Simulation summary

Si–a-Y₀.₉Ga₀.₁O₁.₅ interface; dielectric-dependent PBE0 (remark: a learned potential made the glass; this method failed its lab check); theoretical insulator gap 5.676 eV
amorphous B1O0.33N0.78 on Ge; dielectric-dependent PBE0 (remark: a learned potential made the glass; this method failed its lab check); theoretical insulator gap 6.172 eV
amorphous Nd0.7Al0.3O1.5 on 4H-SiC; dielectric-dependent PBE0 (remark: a learned potential made the glass; 4f levels left out); theoretical insulator gap 5.719 eV
GaN–a-Si₂Tb₂O₇ interface; dielectric-dependent PBE0 (remark: a learned potential made the glass; 4f levels left out); theoretical insulator gap 7.242 eV
amorphous La0.7Ga0.3O1.5 on GaN; dielectric-dependent PBE0 (remark: a learned potential made the glass); theoretical insulator gap 5.306 eV
monolayer MoS₂–a-La₀.₇Nb₀.₃O₁.₈ interface; dielectric-dependent PBE0 (remark: a learned potential made the glass; this method failed its lab check); theoretical insulator gap 5.379 eV
GaN–a-Zr₀.₈Sc₀.₂O₁.₁₆N₀.₅ interface; dielectric-dependent PBE0 (remark: a learned potential made the glass); theoretical insulator gap 3.852 eV
GaN–a-Mg₀.₉Y₀.₁O₁.₀₅ interface; dielectric-dependent PBE0 (remark: a learned potential made the glass); theoretical insulator gap 5.677 eV
GaN–a-Er₂Hf₂O₇ interface; dielectric-dependent PBE0 (remark: a learned potential made the glass; 4f levels left out); theoretical insulator gap 6.045 eV
SiGe₃–a-TiO₂ interface; dielectric-dependent PBE0 (remark: a learned potential made the glass; this method failed its lab check); theoretical insulator gap 4.660 eV
amorphous Hf0.5Sc0.5O1.5N0.17 on GaN; dielectric-dependent PBE0 (remark: a learned potential made the glass); theoretical insulator gap 5.056 eV
amorphous Zr0.8Y0.2O1.9 on Si; dielectric-dependent PBE0 (remark: a learned potential made the glass; this method failed its lab check); theoretical insulator gap 5.593 eV